First-principles data

rock-salt silver monochloride(001) surface, slab thickness = 5.4 Å by WC -> CBM depth below vacuum 4.46 eV; vs measured: AgCl (Fm-3m): electron affinity = 3 eV
germanium(II) telluride (GeTe), (11-20)-cut slab, thickness ~13 Å, Pb replacing the outermost Ge atoms by DFT-PBE -> CBM depth below vacuum 3.65 eV